Compound; Space group; Theory; Result
W2Mo2Ru3Pt; Cmm2; PBEsol; θ_D from the mean sound velocity 418.5 K
TaFeIrAl; F-43m; PBEsol; θ_D from the mean sound velocity 328.8 K
La2Ta3NbRu6; I4mm; PET-OMat-S (machine-learned potential); θ_D from the mean sound velocity 280.1 K
Cs2KInBr2Cl2; P2/m; PBEsol; θ_D from the mean sound velocity 135.7 K
Sr2YAgSe4; P2/m; SevenNet-l3i5 (machine-learned potential); θ_D from the mean sound velocity 217.7 K
Cs3RbAg2Bi2; Pm; PBEsol; "θ_D from the mean sound velocity 95.82 K; hole effective mass m_h* harmonically averaged over directions 2.905 m_e"
YScAlN3; P3m1; LAK; θ_D from the mean sound velocity 728.9 K
TlHfS2Cl; P21/m; PBEsol; θ_D from the mean sound velocity 157.9 K